TaSSe, ultrathin sheet, +2% uniaxial strain along a shortest lattice vector / PET-OMat-S (machine-learned potential) / strain energy per atom 2.632 meV per atom / uniaxial stress (tension positive) 1.291 N/m
Sb$_2$Se$_2$Te [R3m, #160], +0.75% shear strain between [11-20] and [1-100] / r2SCAN+D4 / strain energy per atom 0.161 meV per atom / τ$_{shear}$ 0.234 GPa